Calculated properties

aqueous HF₂⁻ attack on the Si-H bond of Si(SiH₃)(OH)₂-H, a cluster model of silicon, in the presence of NH₄⁺, 3 additional explicit water molecules, 1 M preassociated etchant, associative pathway by ωB97M-V/C-PCM//B3LYP-D4 (remark: this method missed its lab check) -> Gibbs free energy barrier at 25 °C (largest rise from the reactants or any preceding minimum) 66.9 kJ/mol, log10(k_Eyring/s⁻¹) per bond at 25 °C with 1 mol/L pre-associated etchant 1.1
amorphous indium gallium oxide with an atomic In:Ga ratio of 3:1, O atom (bonded to 3 In; to 3 In and 1 Ga without the defect; 2.90 Å from the defect) at an O vacancy (charge 0; the missing O was bonded to 4 In; nearest metals In at 1.7 Å, In at 2.3 Å, In at 2.6 Å, In at 2.7 Å and Ga at 2.9 Å) by r2SCAN (remark: such values missed their lab check; a learned potential made the glass; it may ionize in a larger cell) -> nuclear quadrupole coupling constant C_Q of ¹⁷O -3.21 MHz, η (EFG) 0.55
the reaction HCOOH* → HCOO* + H* on Mo(321) precovered with 1.8 acac per nm², 1.67 nm² cell, acac: acetylacetonate by RPBE//rev-vdW-DF2 (remark: not checked against measurements; the layer has a lower arrangement that the search missed) -> surface reaction energy ΔE, each adsorbate in its own cell -0.79 eV
P21/c monoclinic Hf₀.₅Zr₀.₅O₂ with cation-site Al (3.12%) and anion-site H (1.56%), zero stress, one Zr₁₆Hf₁₅AlO₆₃H special quasirandom structure (SQS) by LDA (remark: not checked against measurements) -> energy relative to the polar o-phase (Pca2_1) -38.3 meV per formula unit
interstitial H in amorphous In-Zn oxide (In:Zn = 1:5), mean over sites by HSE06 + transition-state theory with r2SCAN prefactors (remark: a learned potential made the glass; not checked against measurements; only 8 of 24 sites gave a value; a larger cell would probably lower r2SCAN's barrier at most sites) -> log10 of the rate in Hz at 100 °C for the lowest-barrier hop that takes H off a metal and into a hydroxyl, charge -1 -0.4
monoclinic ZrO₂, Ga_Zr–Ga_Zr complex, charge -1, spin 1/2, about C1 symmetry, nucleus: O with 2 Zr at 2.02 to 2.04 Å and 1 Ga at 2.07 Å, 2.56 Å from the atom with the most spin by r2SCAN on HSE06 geometries (remark: this charge is never the stable one) -> electric quadrupole interaction constant eQV_zz/h of O-17 -0.84 MHz, ∫(ρ↑ − ρ↓) dV over the atom's Voronoi cell 0.056 electrons
clean GaN(101̄0) surface, ordered monolayer of the sulfonic acid C18H38O3S (R-SO3H → RSO3* + H*, R = octadecyl, H* on a surface anion), 1-molecule cell, 3.04 molecules/nm² by rev-vdW-DF2 (remark: this kind of calculation missed its lab check; such tilts were far too large) -> chain tilt θt away from the perpendicular to the surface 54 deg
InP, Cd_In–V_P complex, in the q = 0 charge state by r2SCAN (remark: the vacancy's electrons may be shared out unevenly) -> average Bader charge of 3 In atoms 5.1 Å from the defect center 0.82 e, average Bader charge of 2 P atoms 5.4 Å from the defect center -0.82 e, Bader atomic charge at a single P site (distance to defect centre: 5.5 Å) -0.81 e